trigonal InCu2LaO4 [P-3m1], under biaxial strain of +1.5% in the (0001) plane by SevenNet-0 (machine-learned potential) -> average volume per atom 17 Å3/atom
tetragonal WV [P4/nmm] by HSE -> formation energy from the elements -0.1 eV atom⁻¹
tetragonal GaPt2Ti3 [P4/mmm] by PET-OMAD-S (machine-learned potential) -> average volume per atom 15 Å3/atom
monoclinic Tl2LiKO2 [Cm] by MACE-MPA-0 (machine-learned potential) -> lowest Γ-point phonon frequency excluding acoustic modes (imaginary reported as negative) 49.12 cm-1
orthorhombic PtFe3B2 [Fmm2] by r²SCAN -> theoretical electronic band gap 0.0 eV
cubic ordered Ba0.25Sr0.75O [Pm-3m], at p = 6 GPa by GLLB-SC -> theoretical direct band gap 5.114 eV
cubic SnNiRhCd [F-43m] by MACE-MPA-0 (machine-learned potential) -> G_VRH 22.23 GPa, Young's modulus (Voigt–Reuss–Hill average) 62.98 GPa, stiffness matrix element C11 134.7 GPa, stiffness matrix element C12 121.3 GPa, stiffness matrix element C44 46.71 GPa, ν_VRH 0.416
hexagonal Al3ScO6 [P-6m2] by r²SCAN -> directional harmonic mean hole mass ⟨1/mh*⟩⁻¹ 0.915 m_0